Simulation summary

Calculations on Pt2AuAg3 (P4/mmm) (at 3 GPa) with vdW-DF-C09 yield a calculated band gap of 0.0 eV.

Calculations on As2 Ba1 Cr1 Ni1 (I$\bar{4}$m2) ((100)-plane biaxial strain: +3.6%) with r2SCAN+rVV10 (remark: doubtful) yield a volume of 22 Å³/atom.